Crystal & Space group & Case & Functional & Remark & Relaxation volume for q = -1, E_F at the VBM [Å^3] & Relaxation volume for q = -1, E_F at the CBM [Å^3] \\
\hline
4H-SiC & P63mc & N on C's site next to a vacancy of C, in the lowest form on its migration path & PBEsol & a rival form or path lies close; not checked against measurements & -2.6 & -2.7 \\